{"formula": "a-InGaZnO (In:Ga:Zn = 1:4:1)", "case": "Ga atom (with a share of the trapped electrons; neighbours O at 1.91, 1.95 and 1.95 Å; nearest metal Ga at 2.48 Å; 4.45 Å from the defect) at an O vacancy holding one H (charge -1; as H on metal; the missing O was bonded to 1 In and 3 Ga; nearest metals Ga at 1.8 Å, Ga at 2.0 Å, In at 2.5 Å, Ga at 2.5 Å and Ga at 3.1 Å)", "xc": "HSE06 on r2SCAN geometries", "remark": "such values missed their lab check; a learned potential made the glass; metals trap two of the electrons, and in HSE06 such forms are almost never as stable as charge +1", "quadrupole coupling C_Q of ⁷¹Ga [MHz]": -27.1, "field-gradient asymmetry η": 0.51}
{"formula": "rutile GeO₂:Sb (P42/mnm) with Sb_Ge on 4.17% of Ge sites, 1.5×10²¹ cm⁻³", "case": "periodic neutral impurities, r2SCAN lattice of the undoped host, spin-orbit coupling neglected", "xc": "HSE06 on r2SCAN geometries", "remark": "not checked against measurements", "number of free electrons per dopant": 1, "computed band gap of the undoped host [eV]": 3.720}
{"formula": "(101) face of alpha-cristobalite SiO₂ carrying 4.9 hydroxyls per square nanometre as single silanols", "case": "O atom (in HMnO; bonded to H and Mn; accepting an H bond from O) of the adsorbed product of the step O-Mn(EtCp)* + H2O → O-Mn(OH)* + EtCpH (earlier: Mn(EtCp)2 binds at O-H and loses EtCp as EtCpH), θ = 0.61 nm⁻²", "xc": "HSE06 ΔSCF on r2SCAN+rVV10 geometries", "remark": "its lab check passed, but had no case like this; the product may have lower forms", "core-level O 1s binding energy (from the vacuum level of the adsorbate-free surface, calibrated to one measured line) [eV]": 537.54, "core-level O 1s binding-energy shift (relative to the substrate's own line) [eV]": -0.42}
{"formula": "clean C54 TiSi₂(001) surface", "case": "Cl atom (bonded to Ti of the surface; Cl-surface Ti 2.26 Å; one of 2 alike) of reacted GeCl4 (split into Ge (on Si) and 4 × Cl (on Ti)), θ = 0.64 nm⁻²", "xc": "RPBE ΔSCF on r2SCAN+rVV10 geometries", "remark": "not checked against measurements; the thin slab distorts; the surface is metastable, as it has a lower form; other products may be lower", "core-level Cl 2p3/2 binding-energy shift (relative to Cl bonded to Ge in gaseous GeCl4, after adding the adsorbate-free surface's work function) [eV]": -4.79}
{"formula": "NH₂ adsorbed on Ru(0001) with a precoverage of 6.9 CH₃ nm⁻²", "case": "slab area 1.02 × 10⁻¹⁴ cm² per cell", "xc": "RPBE//rev-vdW-DF2", "remark": "the same calculation in rev-vdW-DF2 missed its lab check on clean surfaces", "formation energy (against NH3(g) and H2(g)) [eV]": 0.44, "change in adsorption energy from the clean surface (positive if weaker) [eV]": 0.62}
{"formula": "interstitial H near the interface of orthorhombic HfO2(100) on amorphous SiO2", "case": "0.7 Å into the amorphous SiO2 from interface 1, bonded to 1 O at charge +1, bonded to 1 Si at charge -1", "xc": "HSE06", "remark": "one site in one model; shallow levels aren't counted", "stable charge with the Fermi level at the VBM of orthorhombic HfO2 [e]": 1, "stable charge with the Fermi level at the CBM of orthorhombic HfO2 [e]": -1}
{"formula": "HCOOH* → HCO* + OH* over Rh(111) precovered with acetylacetonate at 1.3 nm⁻²", "case": "1.57 nm² cell, acac: acetylacetonate", "xc": "RPBE//rev-vdW-DF2", "remark": "the barrier may be too high, as the path starts above the reactants' lowest state; any barrier to entering the layer is left out", "energy of the transition state relative to the gas-phase reactant [eV]": 0.76}
{"formula": "hydrogen outdiffusion at the titanium (0001) surface", "case": "H coverage 1.9 atoms/nm², from the most stable site at 2.15–4.3 Å depth to the most stable subsurface site up to 2.15 Å deep, tunneling neglected", "xc": "RPBE + harmonic transition-state theory on rescaled rev-vdW-DF2 geometries and vibrations", "remark": "the same calculation in rev-vdW-DF2 missed its lab check; magnetic, but relaxed without spin", "log10 of the rate constant in s⁻¹ (200 °C)": 7.5, "log10 of the rate constant in s⁻¹ (300 °C)": 8.5, "log10 of the rate constant in s⁻¹ (400 °C)": 9.2}
{"formula": "Si vacancy near the nitrided SiO₂/4H-SiC interfaces on both polar faces", "case": "6.4 Å into the 4H-SiC from interface 2, the C face, (000-1), of 4H-SiC against nitrided SiO2, at a site bonded to 4 C", "xc": "HISS", "remark": "one site in one model; the defect moves or rebonds away from this site; the same calculation in HSE06 missed its lab check", "effective correlation energy U (charge +1) [eV]": 0.78, "effective correlation energy U (charge 0) [eV]": -0.35, "effective correlation energy U (charge -1) [eV]": 0.82}
{"formula": "arsenic dangling bond with two Ga and one In back-bond neighbors near the interface between Al₂O₃ and In₀.₅Ga₀.₅As(110)", "case": "1.0 Å into the In0.5Ga0.5As from interface 1, the upper (110) face of In0.5Ga0.5As against Al2O3, total charge 0, reaction: among the atoms of As• + HF, a step that breaks As-H and forms As-H", "xc": "LC-ωPBE", "remark": "one path at one site in one model; a more direct path may be much lower; not checked against measurements", "reverse barrier [eV]": 2.48}
{"formula": "5-layer GaS in the AbbA/CaaC/AbbA/CaaC/AbbA configuration", "case": "stacking listed bottom to top, anions in uppercase", "xc": "rev-vdW-DF2", "remark": "not checked against measurements; this method probably binds layers somewhat too strongly", "interlayer binding energy (per interface) [meV/Å²]": 15.91}
{"formula": "GaN with dual cation substitution by Sr (4.17%) and Sn (4.17%) in the layered-hexagonal (h-BN-type) phase, layers held planar", "case": "zero stress, one Ga₄₄Sr₂Sn₂N₄₈ special quasirandom structure (SQS)", "xc": "r2SCAN+rVV10", "effective coordination number of N": 3.4, "mean bond length of N [Å]": 1.954}
{"formula": "gaseous Fe(CO)3(N2)", "case": "name: tricarbonyl(dinitrogen)iron", "xc": "CCSD(T)//ωB97X-D3(BJ)", "remark": "not checked against measurements; a large triples correction; spin-contaminated; a ground state's spin is unsure", "adiabatic ionization energy [eV]": 7.21}
{"formula": "vacancy-compensated Y-doped Hf₀.₂₅Zr₀.₇₅O₂ (monoclinic, P21/c) with 6.25% Y on cation sites and 1.56% vacancies on O sites", "case": "zero stress, one Zr₂₃Hf₇Y₂O₆₃ special quasirandom structure (SQS)", "xc": "LDA", "shortest edge of the pseudocubic cell [Å]": 5.113, "middle edge of the pseudocubic cell [Å]": 5.174, "longest edge of the pseudocubic cell [Å]": 5.263}
{"formula": "aqueous cleavage of the Si-O bond of Si(OH)3-OC(O)CH3 (a cluster model of deposited SiO2) by water", "case": "model with 3 extra explicit waters, reacting associatively in pure water", "xc": "r2SCAN-D4/SMD//B3LYP-D4", "remark": "this method missed its lab check; the change with temperature is unreliable; rough, as its top isn't a saddle", "log10 of the Eyring rate per bond in s⁻¹ (80 °C, in pure water)": 6.5, "log10 of the Eyring rate per bond in s⁻¹ (160 °C, in pure water)": 6.1}
{"formula": "hydroxylated α-Al₂O₃(0001) surface with 15.3 bridging OH groups per nm²", "case": "band of the O-H stretch of weakly hydrogen-bonded OH bonded to two Al (the 3rd highest in wavenumber of 3 such; one mode per cell) at the reacting site after the step Ru(dmbd)(CO)3 → Ru(dmbd)(CO)2* + CO (dmbd = 2,3-dimethylbutadiene), computational cell 1.4 nm² in area", "xc": "rev-vdW-DF2", "remark": "such values missed their lab check in r2SCAN+rVV10; the product may have lower forms", "harmonic wavenumber [cm-1]": 3570}
{"formula": "F_O in amorphous Ga-Zn oxide (Ga:Zn = 2:1)", "case": "O site, d(Ga–O) = 1.86, 1.92, 2.02 Å in the defect-free cell", "xc": "HSE06", "remark": "a learned potential made the glass; not checked against measurements; one site in one model", "Fermi level, counted upwards from the conduction band minimum, at which the ion takes two electrons and parts into a neutral O vacancy and a distant ion (charge +1) [eV]": 0.30}
{"formula": "interstitial Sc in porous organosilicate glass (SiCOH) (methyl:Si ratio 2:3)", "case": "+1 charge state, average over supercells", "xc": "PBEsol on r2SCAN geometries", "remark": "not checked against measurements; the glass is a bond-switching model; a lower path may be missing; a saddle is unconfirmed", "barrier to migrate 10 Å from its lowest site [eV]": 2.90}
{"formula": "single Au adatom on monolayer h-BN under 3% of biaxial tension", "xc": "transition-state theory on rev-vdW-DF2", "remark": "the same calculation in r2SCAN+rVV10 missed its lab check on barriers; the prefactor is assumed, and may be tenfold off; only a scale, as the barrier is under 3 kT", "rate per path of hopping in the easiest direction (25 °C) [s⁻¹]": 1.7e+12, "rate per path of hopping in the easiest direction (100 °C) [s⁻¹]": 2.7e+12, "rate per path of hopping in the easiest direction (250 °C) [s⁻¹]": 5.1e+12, "rate per path of hopping in the easiest direction (400 °C) [s⁻¹]": 7.8e+12}
{"formula": "H_i in a-In-Si-Zn-O (In:Si:Zn = 3:1:2)", "case": "simulation cell of 145 atoms, sample ID 6", "xc": "r2SCAN", "remark": "a learned potential made the glass; not checked against measurements; the RPA puts such levels lower in energy", "transition level below conduction band (+1/-1, between each charge's most stable site, counting only the hydride at -1) [eV]": -0.85, "transition level below conduction band (+1/-1, between each charge's most stable site) [eV]": -0.52}
{"formula": "F⁻-induced Si–Si bond scission in the silicon model cluster SiH₂(SiH₃)–SiH₃ in water", "case": "4 additional explicit water molecules, 1 M etchant, associative mechanism", "xc": "ωB97M-V/SMD//B3LYP-D4", "remark": "this method missed its lab check", "Gibbs energy barrier at 25 °C (largest rise from the reactants or any minimum reached first) [kJ/mol]": 102.8, "log10 of the Eyring rate per bond in s⁻¹ (25 °C, 1 mol/L of etchant)": -5.2, "log10 of the second-order Eyring rate constant per bond in L mol⁻¹ s⁻¹ (25 °C, dilute limit)": -5.2}
{"formula": "antiparallel bilayer of H-WTe2 in AbA CbC stacking", "case": "stacking listed bottom to top, anions in uppercase", "xc": "optB86b-vdW", "remark": "not checked against measurements; sensitive to the choice of valence shells", "energy relative to AbA BaB stacking [meV per unit cell]": 47.54, "interlayer spacing between the facing atomic planes [Å]": 3.644}
{"formula": "a-InGaZnO₄ surface at a coverage of 6.9 OH/nm²", "case": "band of the torsion of OH bonded to Ga (one mode per cell) at the reacting site before the step O-ZrCl3* + H2O → O-ZrCl2(OH)* + HCl (earlier: ZrCl4 binds at O-H and loses Cl as HCl), computational cell 1.2 nm² in area", "xc": "rev-vdW-DF2", "remark": "not checked against measurements; one small patch, and a learned potential made the glass; other bonds also changed, which the equation doesn't show", "infrared intensity (per cell, field normal to the surface) [km/mol]": 9.5}
{"formula": "H-covered InN(000-1) surface", "case": "reaction SiH4(g) + H* → SiH3* + H2(g) (exchange with a surface group; the molecule's H atom bonds to the surface group's H atom, and the rest of the molecule stays on the surface) at a surface N atom, θ_H = 0.75 ML, cell area 1.30 nm²", "xc": "HSE06-D3(BJ)//r2SCAN+rVV10", "remark": "not checked against measurements", "activation barrier (from the adsorbed state) [eV]": 0.88, "transition-state energy (relative to the separated reactants) [eV]": 0.03, "reverse barrier (from the adsorbed products) [eV]": 0.59, "overall barrier (largest rise from any state to a later one, desorption included) [eV]": 0.88}
{"formula": "zinc-blende GaAs", "sg": "F-43m", "case": "interstitial Pt, charge +1, spin 1/2, about C1 symmetry, nucleus: Ga with 4 As at 2.41 to 2.75 Å and 1 Pt at 2.49 Å, 2.75 Å from the atom with the most spin", "xc": "PBEsol on HSE06 geometries", "remark": "the isotropic part lacks core polarization", "isotropic ⁶⁹Ga hyperfine coupling a [MHz]": 0.10, "axial ⁶⁹Ga hyperfine coupling b (A∥ = a + 2b) [MHz]": -1.59}
{"formula": "one added water molecule (whole or as two hydroxyls) in amorphous In-Zn oxide (In:Zn = 1:3)", "case": "mean over sites beside voids", "xc": "r2SCAN", "remark": "a learned potential made the glass; not checked against measurements, and a related check on crystals missed; the sites that gave a value needn't be typical", "energy as two hydroxyls less that as the whole molecule [eV]": -0.52}
{"formula": "zinc-blende AlAs", "sg": "F-43m", "case": "O on As's site next to a vacancy of Al, charge -2, C3v symmetry, local vibrational mode: the 2nd highest of 4", "xc": "HSE06 at r2SCAN's lattice", "remark": "may lie within the host's longitudinal optical band", "harmonic wavenumber (64-site cell, one k-point) [cm-1]": 412}
{"formula": "gaseous Al(EtCp)Me2", "case": "name: (ethylcyclopentadienyl)dimethylaluminium", "xc": "G0W0@ωB97X-D3(BJ)//ωB97X-D3(BJ)", "remark": "not checked against measurements", "binding energy of occupied level 14 (counted from the highest, with levels of like energy grouped) [eV]": 16.9, "binding energy of occupied level 15 (counted from the highest, with levels of like energy grouped) [eV]": 17.8, "binding energy of occupied level 16 (counted from the highest, with levels of like energy grouped) [eV]": 18.2, "binding energy of occupied level 17 (counted from the highest, with levels of like energy grouped) [eV]": 20.6, "binding energy of occupied level 18 (counted from the highest, with levels of like energy grouped) [eV]": 21.3, "binding energy of occupied level 19 (counted from the highest, with levels of like energy grouped) [eV]": 22.6}
{"formula": "monolayer of SnS-type Ge₂STe whose upper sublayer holds Ge and S and whose lower sublayer holds Ge and Te", "case": "after relaxation of an initially polar structure", "xc": "LDA", "remark": "not checked against measurements; another form is lower than the polar one", "valence band maximum relative to the vacuum above [eV]": -4.431, "conduction band minimum relative to the vacuum above [eV]": -3.788}
{"formula": "Ir(acac)(CO)* → Ir(acac)* + CO* on the Ir(100) surface", "case": "acac: acetylacetonate", "xc": "optB88-vdW//rev-vdW-DF2", "remark": "this method puts whole depositions too far uphill", "reaction energy (each species adsorbed separately) [eV]": -0.22}
{"formula": "beta-trisilicon tetranitride", "case": "vacancy–titanium defect pair (V_N–Ti_Si), N site, CN = 3 (Si), d_avg = 1.73 Å, M = 0 μB (q = -1), 1 μB (q = -2), metastable at q = -2", "xc": "HISS", "remark": "such values missed their lab check", "emission width at 0 K (electron capture at charge -1) [eV]": 0.56, "emission width at 0 K (hole capture at charge -2) [eV]": 0.55}
{"formula": "reaction CoO(EtCp)* → CoO* + (EtCp)* on Co(0001)", "xc": "harmonic transition-state theory on RPBE//rev-vdW-DF2", "remark": "the saddle has no imaginary mode on a rigid slab; the barrier may be far too high, as the path may not begin at the reactant's lowest pose", "log10 of the forward rate constant in s⁻¹ (200 °C)": -4.4, "log10 of the forward rate constant in s⁻¹ (300 °C)": -1.5, "log10 of the forward rate constant in s⁻¹ (400 °C)": 0.6, "log10 of the backward rate constant in s⁻¹ (300 °C, per site at unit coverages)": 6.7}